Within DFT (LDA), Ca2TiNbSe6 in P-3m1 is found to have an average volume per atom of 22.8 Å³ per atom.
Within r²SCAN+rVV10, CaZrO3 in P4mm is found to have a direction-averaged hole mass mh (harmonic mean) of 1.608 m0.